Calculated properties

Ge2BiSb3Te8, sheet, +2.25% biaxial strain in its plane; PBE (remark: doubtful); ionization potential 4.7 eV
tetragonal platinum lead antimonide (Pt6PbSb) (#123), ε_[110] = +0.75%, uniaxial; PBEsol (remark: doubtful); density of states within about 0.2 eV of the Fermi level 0.579 states/eV per atom
Mg6Zn2CN (P4/mmm); PET-OMat-S (machine-learned potential); elastic constant C44 44.69 GPa
monoclinic Si4C3Ge (#8); SevenNet-0 (machine-learned potential); energy of formation 0.5 eV per atom
orthorhombic HZO (HfZrO4) (#65); PBEsol; energy relative to the Pmmn structure 30.27 meV/atom
lead tin iodide (PbSnI6), two-dimensional crystal, strained +1.2% along both in-plane axes; LDA; ionization potential 6.4 eV
monoclinic tungsten chromium oxide (WCrO6) (#11), +3% isotropic strain within the (001) plane; rev-vdW-DF2; volume 12 Å³ per atom
SnGeSe2, two-dimensional crystal, uniaxial strain εxx = +1%, x ∥ shortest lattice vector; LDA; lowest optical phonon at the zone centre (negative if imaginary) 61.94 cm⁻¹